First-principles data

CaPbSe2 in Cmmm | PET-MAD-S 1.6 (machine-learned potential) | volume per atom 28 Å³ per atom
CePdP in P63/mmc | PBEsol+SOC | net spin moment 0.3 μB/atom
CuAu-ordered Ga$_{0.5}$Al$_{0.5}$N, applied [100]–[001] shear of +2.25% | HSE06 | theoretical direct band gap 4.144 eV
Al$_2$CuIr in Fm$\bar{3}$m | MACE-MPA-0 (machine-learned potential) | bulk modulus K 189 GPa
CaCd$_2$O$_4$Zn in Imma | r2SCAN | mass per unit volume 6.611 g cm⁻³ | average distance from each atom to its closest neighbor 2.251 Å | lattice parameter along the a axis 6.439 Å | b lattice parameter 6.605 Å | length of lattice vector c 9.313 Å | ⟨d$_{NN}$⟩ (Ca site, 6-fold coordination) 2.315 Å
CdP4 in P21/c | LDA | frequency of the lowest Γ-point optical mode (negative values denote imaginary frequencies) 33.40 cm^-1
PbPtS in Pca2$_1$ | SCAN | volume per atom 20 Å³ per atom
Cu$_2$TaW in Pm | LDA | volume per atom 14 Å³ per atom
Al$_7$As$_3$InN$_5$ in Pm | HSE06 | theoretical band gap 0.3 eV
LuNbO4 in F-43m | HSE06 (remark: without LO-TO splitting) | highest optical phonon frequency at Γ 984 cm^-1
AgLaOSe in P4/nmm, +2% uniaxial deformation along [001] | HSE06 (remark: without LO-TO splitting) | highest optical phonon frequency at Γ 444 cm^-1
CuLiO$_4$Sr$_2$ in P4/mmm, keeping the LiSr$_2$AgO$_4$ lattice | HSE06 | theoretical direct band gap 2.287 eV